{"formula": "6H-SiC", "sg": "P63mc", "case": "-0.5% uniaxial strain along [11-20]", "experimental value": "unstrained SiC (6H, P63mc): electron mass 0.61 m_e", "xc": "GFN1-xTB (tight binding)", "remark": "doubtful", "electron effective mass m* [mₑ]": 0.61}
{"formula": "tetragonal ordered Mg₀.₅Zn₀.₅SnO₂", "sg": "P4/nmm", "case": "under an applied pressure of 1 GPa", "xc": "LDA", "electron effective mass m* [mₑ]": 0.41}
{"formula": "InSbSeTe₂", "case": "2D sheet", "xc": "PW91", "electron effective mass m* [mₑ]": 0.30}
{"formula": "trigonal AlGa₂N₃", "sg": "P3m1", "case": "under an applied pressure of 12 GPa", "xc": "PW91", "electron effective mass m* [mₑ]": 0.26}